Calculated properties

[DD-PBE0 on HSE06 geometries] wurtzite ZnO (P6_3mc, No. 186), N at an interstitial site (N_{i}), charge +2, spin 1/2, about Cs symmetry, nucleus: Zn with 4 O at 1.93 to 2.15 Å, 2.88 Å from the atom with the most spin, mean of 2 alike (remark: this charge is never the stable one): eQV_zz/h (⁶⁷Zn) = 34.4 MHz, spin density integrated over the atom's Voronoi cell = 0.007 electrons
[HSE06 hybrid DFT] monoclinic InGaZnO4 (P2/m, No. 10), F–Si defect pair (F_{i}–Si_{Ga}), Ga and Zn ordered in rows, charge +1, spin 1/2, about C1 symmetry, nucleus: Zn with 5 O at 1.95 to 2.17 Å, 2.0 Å from the atom with the most spin (remark: a lower, rearranged state exists): eQV_zz/h (⁶⁷Zn) = -22.9 MHz, EFG asymmetry parameter η = 0.66, spin density integrated over the atom's Voronoi cell = -0.004 electrons, s-orbital spin population in the atom's PAW sphere = -0.006 electrons, PAW-sphere p spin population of the atom = -0.006 electrons, d-orbital spin population in the atom's PAW sphere = 0.007 electrons